Simulation summary

Calculations on La2AuZnSi2 (P-6m2) with DFT-PBEsol yield an elastic tensor component C33 of 103.9 GPa, an elastic tensor component C44 of 48.85 GPa, a Poisson's ratio (Voigt–Reuss–Hill average) of 0.283, an isotropic aggregate VP of 4.496 km s⁻¹, an aggregate shear-wave velocity VS of 2.474 km s⁻¹ and a θD from the mean sound velocity of 291.5 K.

Calculations on a neutral La interstitial in La3Pd (Cmcm) (24-atom cell, Pd-rich) with DFT-HSE06 (remark: doubtful: it includes the strain energy of another functional's geometry) yield a ΔEf of 2.31 eV.